Q: What does DFT-LDA give for a phosphorus-for-tellurium substitution (PTe) (site 3 of 8) in Mo3 Te8 Zr1 in Pm, #6 (1 of 16 replaced) (remark: doubtful: it includes the strain energy of another functional's geometry)?
A: The ΔE_sub is 0.40 eV.